Computed values

- α-cristobalite SiO2(101) surface with 4.9 single silanol groups per nm², band of the Si-O stretch of OH bonded to Si (mixed with the bend of OH bonded to Si; motion of the slab's own bonds; 5 modes per cell) at the reacting site before the step Zn-O-H* + HfCl4 → Zn-O-HfCl3* + HCl (earlier: ZnMe2 binds at O-H and loses Me as CH4, then H2O replaces the grafted group's Me with OH, releasing CH4), A_cell = 1.6 nm²: r2SCAN+rVV10 (remark: not checked against measurements) IR intensity per cell from the dynamic dipole normal to the surface 390 km/mol